First-principles data

Q: What does r²SCAN give for RhZn4Ga (space group C2/c)?
A: The electrons per atom (filled shells, Rh 4d) is 8.7, the band centre from the Fermi level (filled shells, Rh 4d) is -2.69 eV, the electrons per atom (filled shells, Zn 3d) is 10, the band centre from the Fermi level (filled shells, Zn 3d) is -7.82 eV, the electrons per atom (filled shells, Ga 4s) is 1.5 and the band centre from the Fermi level (filled shells, Ga 4s) is -7.18 eV.

Q: What does r²SCAN give for Th3Al2C2 (space group I4/mmm)?
A: The electrons per atom (filled shells, C 2p) is 3.2 and the band centre from the Fermi level (filled shells, C 2p) is -2.19 eV.